First-principles data

[r2SCAN-L] rhombohedral Bi1 Ni1 Sn1 (space group No. 166) (remark: doubtful: it includes the strain energy of another functional's geometry): formation energy = 0.0 eV per atom
[DFT-LDA] BeCd3Te3S (space group R3m) (remark: doubtful: it includes the strain energy of another functional's geometry): formation energy = -0.4 eV per atom
[TPSS] monoclinic Cd2 O8 V3 (space group No. 12) (remark: doubtful: it includes the strain energy of another functional's geometry): formation energy = -2.0 eV per atom
[MS-PBEl] orthorhombic Ag4 Au3 (space group No. 71) (remark: doubtful: it includes the strain energy of another functional's geometry): formation energy = -0.1 eV per atom
[r2SCAN+rVV10] orthorhombic Ni2 Pb3 S5 (space group No. 65): formation energy = -0.4 eV per atom
[MACE-MPA-0 (machine-learned potential)] tetragonal Hf3 Ni1 Ru2 (space group No. 139), 56% unlike-species pairs, I4/mmm ordering: formation energy = -0.7 eV per atom
[r2SCAN meta-GGA] CoGa2O6 (space group Pnnm): formation energy = -1.3 eV per atom
[AM05] tetragonal Ge2 Pd2 Y1 (space group No. 139) (remark: doubtful: it includes the strain energy of another functional's geometry): formation energy = -0.8 eV per atom
[SevenNet-0 (machine-learned potential)] monoclinic Al9 Fe2 (space group No. 14): formation energy = -0.3 eV per atom
[SevenNet-l3i5 (machine-learned potential)] orthorhombic Cd2 Pb1 S4 Sn1 (space group No. 47): formation energy = -0.5 eV per atom
[GGA-PBEsol] P3Se2S2 (space group C2/m): formation energy = 0.1 eV per atom
[MS0] YbH4As2 (space group I41/amd) (remark: doubtful: it includes the strain energy of another functional's geometry): formation energy = -0.3 eV per atom